| crystal | system | functional | result |
|---|---|---|---|
| first saddle point on the reaction path for Si–O bond rupture by HF in water-solvated Si(OSiH3)(OH)2-OSiH3 (cluster model for SiO2) | 3 further explicit waters, etchant at 1 mol/L, associative path; at this point: Si-F forms and 2 H transfers | ωB97M-V/SMD//B3LYP-D4 | Si-O Wiberg bond order (bond to the leaving group) 0.69; intrinsic atomic orbital charge on the central Si 1.90 e; intrinsic atomic orbital charge on the leaving O -1.02 e; Si-F Wiberg bond order (forming bond) 0.25 |
| first intermediate in the cleavage of the Si–O bond of the SiO2 cluster model Si(OSiH3)(OH)2-OSiH3 by HF in aqueous solution | 2 further explicit waters, etchant at 1 mol/L, associative path; at this point: adduct | ωB97M-V/SMD//B3LYP-D4 | Si-O Wiberg bond order (bond to the leaving group) 0.48; intrinsic atomic orbital charge on the central Si 1.91 e; intrinsic atomic orbital charge on the leaving O -0.96 e; Si-F Wiberg bond order (new bond) 0.48 |
| second transition state in the aqueous cleavage of the Si-O bond of Si(OSiH3)2(CH3)-OSiH3 (a cluster model of a low-k organosilicate) by HF with acetic acid | 3 further explicit waters, etchant at 1 mol/L, its parts already together, associative path; at this point: H transfer | ωB97M-V/SMD//B3LYP-D4 | Si-O Wiberg bond order (bond to the leaving group) 0.41; intrinsic atomic orbital charge on the central Si 1.81 e; intrinsic atomic orbital charge on the leaving O -0.90 e |
| second transition state in the aqueous cleavage of the Si-O bond of SiF3-OSi(CH3)3 (a cluster model of a silylated oxide or low-k film) by acid hydrolysis with H3O⁺ | 3 further explicit waters, etchant at 1 mol/L, associative path; at this point: H transfer | ωB97M-V/SMD//B3LYP-D4 | Si-O Wiberg bond order (bond to the leaving group) 0.67; intrinsic atomic orbital charge on the central Si 2.04 e; intrinsic atomic orbital charge on the leaving O -0.98 e |
| second transition state in the aqueous cleavage of the Si-O bond of Si(OSiH3)F2-OSiH3 (a cluster model of SiO2) by acetic acid | 3 further explicit waters, etchant at 1 mol/L, associative path; at this point: Si-O breaks and 2 H transfers | ωB97M-V/SMD//B3LYP-D4 | Si-O Wiberg bond order (bond to the leaving group) 0.21; intrinsic atomic orbital charge on the central Si 2.02 e; intrinsic atomic orbital charge on the leaving O -0.87 e |
| first saddle point on the reaction path for Si–O bond rupture by HF in water-solvated SiF3-OSi(OH)F2 (cluster model for SiO2) | 3 further explicit waters, etchant at 1 mol/L, associative path; at this point: Si-F forms and H transfer | ωB97M-V/SMD//B3LYP-D4 | Si-O Wiberg bond order (bond to the leaving group) 0.73; intrinsic atomic orbital charge on the central Si 2.12 e; intrinsic atomic orbital charge on the leaving O -1.02 e; Si-F Wiberg bond order (forming bond) 0.14 |
| first transition state in the aqueous cleavage of the Si-O bond of SiF2-O in the ring SiF2O(SiH2O)2 (a cluster model of strained SiO2) by acid hydrolysis with H3O⁺ | 3 further explicit waters, etchant at 1 mol/L, associative path; at this point: Si-O forms | ωB97M-V/SMD//B3LYP-D4 | Si-O Wiberg bond order (bond to the leaving group) 0.73; intrinsic atomic orbital charge on the central Si 2.00 e; intrinsic atomic orbital charge on the leaving O -1.01 e; Si-O Wiberg bond order (forming bond) 0.23 |
| the first intermediate in the aqueous cleavage of the Si-O bond of Si(CH3)(OH)2-OSiH3 (a cluster model of a low-k organosilicate) by HF with HCl | 3 further explicit waters, etchant at 1 mol/L, its parts already together, associative path; at this point: adduct | ωB97M-V/SMD//B3LYP-D4 | Si-O Wiberg bond order (bond to the leaving group) 0.70; intrinsic atomic orbital charge on the central Si 1.83 e; intrinsic atomic orbital charge on the leaving O -1.02 e; Si-F Wiberg bond order (new bond) 0.50 |